Simulation summary

compound	space group	system	theory	remark	result
Si vacancy with added H near the interface of Si3N4 on Si(001)	-	Si side of interface 1, d = 3.8 Å	HISS	one site in one model; the passivant doesn't stay bonded at the defect; includes a wider rearrangement of the stack; its rebonding leaves an atom further out short of a bond; the same calculation in HSE06 missed its lab check	E_t − E_v (+2/+1), Si 0.01 eV
orthorhombic GeAsSe	Pnna	Bi incorporated on the Se sublattice, at the chemical-potential limit giving the lowest formation energy, Δμ(Bi) = -0.35 eV, Δμ(Se) = -0.5 eV (elemental references)	r2SCAN+rVV10 with HSE06 band edges	not converged with the cell's size; the defect may not keep this charge in a larger cell; not checked against measurements	defect formation energy of the +2 charge state for E_F at the valence band edge 0.95 eV
titanium-doped HfO2 in the polar Pca2_1 phase, Ti on 12.5% of cation sites	-	ε_xx = ε_yy = +2% referred to the polar phase's (001) plane, this phase's own lowest-energy orientation, one SQS realization, Hf28Ti4O64	r2SCAN+rVV10	-	effective coordination number around Ti 5.6; mean interatomic distance from Ti to its bonded neighbors 1.991 Å; effective coordination number around Hf 6.5; mean interatomic distance from Hf to its bonded neighbors 2.128 Å; effective coordination number around O 3.2; mean interatomic distance from O to its bonded neighbors 2.107 Å
CH3 adsorbed on Si-terminated IrSi(011) (axes b < a < c) precovered with 4.4 PF3 per nm²	-	1.57 nm² cell	r2SCAN+rVV10//rev-vdW-DF2	the same calculation in rev-vdW-DF2 missed its lab check on clean surfaces	adsorption energy E_ads (negative = bound) -2.49 eV; ΔE_ads relative to the clean surface (positive = weaker adsorption) 0.22 eV
beta-silicon nitride	P6_3/m	C–Si complex (C_{N}–Si_{N}), charge -1, spin 1/2, on the N site with 3 Si at a mean 1.73 Å and the N site with 3 Si at a mean 1.73 Å, about C1 symmetry, nucleus: C with 4 Si at 1.82 to 1.95 Å, part of the defect, 3.37 Å from the atom with the most spin	r2SCAN on HSE06 geometries	this charge is never the stable one; in a test radical the isotropic part was over 25% off the all-electron value	¹³C isotropic hyperfine parameter a_iso 87.2 MHz; dipolar part of the ¹³C hyperfine interaction, (A∥ − A_iso)/2 6.39 MHz
the aqueous cleavage of the Si-C bond of SiH-CH2 at a corner of the cage Si4(CH2)6, whose other corners bear H (a cluster model of SiC) by F⁻	-	3 further explicit waters, etchant at 1 mol/L, associative path	LC-ωPBE-D3(BJ)/SMD//B3LYP-D4	this method missed its lab check	Gibbs free energy of the reactant complex relative to the separated reactants at 25 °C 35.3 kJ/mol; free energy of the Si–F bond-forming transition state TS1 relative to the isolated reactants at 25 °C 134.9 kJ/mol; Gibbs energy of the addition intermediate at 25 °C measured from the isolated reactants 128.5 kJ/mol; ΔG(separated reactants → product complex) at 25 °C 30.8 kJ/mol
monoclinic As2Se3	P21/c	C on Se's site, on the 4e site with 2 As neighbours at a mean 2.41 Å	DFT-HSE06	-	r_min(C–Se), charge state q = +2 1.96 Å; C displacement from the ideal lattice site, charge state +2 1.90 Å
transition state 2 for aqueous-phase rupture of the Y–O bond by HF plus H3O⁺ in an YCl2(H2O)-OY(OH)2(H2O) cluster representing Y2O3	-	3 further explicit waters, etchant at 1 mol/L, its parts already together, a path on which the metal first binds the new group; at this point: Y-O breaks	B3LYP-D4/C-PCM	-	magnitude of the unstable-mode frequency 120 1/cm
reaction Mo(PhEt)2* → Mo(PhEt)* + PhEt* on Mo(110) precovered with 4.6 NH per nm²	-	1.75 nm² cell, PhEt: ethylbenzene	harmonic transition-state theory on r2SCAN+rVV10//rev-vdW-DF2	the same calculation in rev-vdW-DF2 missed its lab check on clean surfaces' barriers; the path may rise further; any barrier to entering the layer is left out; only an estimate, as no saddle converged; may be too fast, as any rise to the separated fragments isn't counted	log10 γ (reaction probability per gas-phase collision with the surface, no blocking by the layer, 300 °C) -1.0
gas-phase abstraction ScCp2Cl + CH3 → ScCp2 + CH3Cl	-	-	transition-state theory with Eckart tunneling on ωB97M-V//ωB97X-D3(BJ)	not checked against measurements	log10 P_rxn (per collision, T = 100 °C, high-pressure limit) -19.8; log10 P_rxn (per collision, T = 200 °C, high-pressure limit) -16.6; log10 P_rxn (per collision, T = 300 °C, high-pressure limit) -14.5; log10 P_rxn (per collision, T = 400 °C, high-pressure limit) -13.0
ZnO (space group P63mc) doped with 1.2×10²¹ cm⁻³ V (2.78% of the Zn sublattice)	-	neutral dopants in a periodic supercell, undoped r2SCAN lattice parameters, without SOC	LAK on r2SCAN geometries	not checked against measurements	average energy of the spin-majority V d-derived level within the conduction band, referenced to the valence-band maximum 3.79 eV; lower band edge of the majority-channel V d resonance in the conduction band with respect to the VBM 3.46 eV; E_top − E_VBM of the majority-spin V d resonance in the conduction band 4.13 eV; majority-spin CB V d level occupation 0.0 %; percentage of the majority-spin V d level in the conduction band residing on V 64 %
non-crystalline In–Ga–Zn oxide with [In]:[Ga]:[Zn] = 1:3:6	-	O atom (bonded to 2 Ga and 1 Zn at 1.84 to 1.91 Å), non-defective cell, melt-quench realization 8	LAK on r2SCAN geometries	such values missed their lab check; a learned potential made the glass	¹⁷O QCC (C_Q) 5.34 MHz
Cu	Fm-3m	Mn-O pair (Mn on Cu's site and interstitial O), 108-site supercell, 1.85 Å apart, sharing 3 host neighbours, O beside 3 Cu	DFT-r2SCAN	-	shortest O-Cu interatomic distance 1.85 Å
a shorted capacitor of polar (Pca21) Hf0.5Zr0.5O2 (001) between Au(111) electrodes	-	8 cation planes thick, ordered alloy, fcc Au strained to fit the film, abrupt single-domain model, polarization counted from cubic fluorite, polarized from bottom to top, with one O moved from the film's outermost layer into the electrode at the top interface, one per 79 Å², neutral cell	r2SCAN+rVV10	not checked against measurements; an electrode reconstructed; the defect may be spread over several sites	defect-induced change in total Bader electron population of the bottom electrode's host atoms 0.02; electron donation from the defect to the top electrode (TE) atoms by Bader partitioning 0.06; Bader atomic charge of the relocated O -0.87 e; depth of the moved O beyond the electrode's interfacial metal plane 1.63 Å
polar orthorhombic Hf0.5Zr0.5O2(111) thin film (space group Pca2_1) with iridium (111) top and bottom electrodes shorted together	-	6 cation planes thick, ordered alloy, fcc Ir strained to fit the film, abrupt single-domain model, polarization counted from cubic fluorite, with 1 O removed for each outermost cation at its top interface, polarized away from the top interface	RPBE on r2SCAN+rVV10 geometries	not checked against measurements; includes any change in the interface's reconstruction	uncorrected ΔE_red (stoichiometric → reduced interface, vs. O2 at 0 K) 2.73 eV per O removed
TaCl5* → TaCl4* + Cl* over Si-terminated TaSi2(10-12) in the presence of 3.9 N(CH3)2 per nm²	-	surface cell area 1.53 nm²	harmonic transition-state theory on optB88-vdW//rev-vdW-DF2	the same calculation in rev-vdW-DF2 missed its lab check on clean surfaces' barriers; the layer rearranges into a higher form than its reference, and a lower one may exist; the barrier may be far too high, as the top wasn't joined to the reactant; no saddle, as the path falls straight to the products; may be too fast, as any rise to the separated fragments isn't counted	log10 of the forward rate constant in s⁻¹ at 200 °C -4.2; log10 of the forward rate constant in s⁻¹ at 300 °C -1.5; log10 of the forward rate constant in s⁻¹ at 400 °C 0.4; log10 γ (reaction probability per gas-phase collision with the surface, no blocking by the layer, 300 °C) -10.8